Calculated properties

Q: What does r²SCAN give for the Va_{As}–Be_{Ga} complex in cubic AsGa (net spin 1 μB at charge -1 and 0 μB at charge -2) (remark: one charge is never the lowest (negative U); the pair isn't bound at some charges)?
A: The mass-weighted displacement ΔQ between the charge states (-1/-2) is 8.13 amu^½ Å and the largest displacement of an atom between the charge states (-1/-2) is 0.71 Å.